Computed values

amorphous InGaZnO4 with a low mass density of 5.24 g cm⁻³, O atom (neighbours Ga at 1.82 Å (which has 3 O), Zn at 1.92 Å (4 O), Ga at 1.95 Å (5 O); 2.71 Å from the defect) at interstitial H (charge -1; as H on metal; nearest metals Ga at 1.6 Å, Zn at 1.8 Å, Ga at 3.0 Å, Zn at 3.2 Å and Ga at 3.3 Å) by r²SCAN (remark: such values missed their lab check; a learned potential made the glass; usually not the lowest form at this charge) -> oxygen-17 quadrupolar coupling C_Q 5.46 MHz, asymmetry ηQ of the quadrupole coupling tensor 0.54